Simulation summary

Sc2TaNbO8 in P2 by DFT-HSE06 => elastic Debye temperature 537.3 K
tetragonal GaAgGeSe4 in I-4 by DFT-PBEsol => elastic Debye temperature 216.8 K
CuGeSbTe in R3m by DFT-PBEsol => elastic Debye temperature 212.0 K
tetragonal BiTaTi2 in P4/mmm by DFT-PBEsol => elastic Debye temperature 313.9 K
Ca2ScWO6 in C2/m by DFT-PBEsol => elastic Debye temperature 546.9 K
tetragonal Pt2TiZrSi2 in P-4m2 by DFT-PBEsol => elastic Debye temperature 354.8 K
Nb5Sn in Cmmm by DFT-HSE06 => elastic Debye temperature 326.7 K
MgPbSn4S6 in P2/m by DFT-PBEsol => elastic Debye temperature 271.6 K
triclinic AuRbSe2O8 in P-1 by DFT-PBEsol => elastic Debye temperature 140.2 K
hexagonal CuKS in P-6m2 by DFT (LDA) => elastic Debye temperature 359.4 K
InGa3Ge4O14 in R-3m by MACE-MPA-0 (machine-learned potential) => elastic Debye temperature 438.1 K
monoclinic Bi3AuCo in P2_1/m by DFT-PBEsol => elastic Debye temperature 150.7 K
tetragonal MgBaTe2 in P4/mmm by DFT-PBEsol => elastic Debye temperature 195.7 K
monoclinic Ni2CoAu3O6 in C2/m by SevenNet-l3i5 (machine-learned potential) (remark: not the ground state) => elastic Debye temperature 260.0 K
hexagonal CdZnLa in P6_3/mmc by PET-OMat-S (machine-learned potential) => elastic Debye temperature 188.0 K
monoclinic Ag2SiS3 in Cc by DFT-HSE06 => elastic Debye temperature 233.5 K
monoclinic Zn2Sb2O7 in C2/m by DFT-HSE06 => elastic Debye temperature 338.9 K
Rb2H2Se in C2/c by DFT (LDA) => elastic Debye temperature 150.7 K
β-AlCuO2 by DFT-r2SCAN => elastic Debye temperature 464.6 K
Y2Ni2Cu in Immm by DFT-HSE06 => elastic Debye temperature 235.8 K
MnRuNiAl in F-43m by DFT-r2SCAN => elastic Debye temperature 515.9 K
NaBiS2 in Pm by DFT-PBEsol => elastic Debye temperature 221.6 K
monoclinic In2Sc2LaN5 in C2/m by DFT-PBEsol => elastic Debye temperature 479.3 K
MgGa2PbN4 in I-42m by DFT-PBEsol => elastic Debye temperature 454.2 K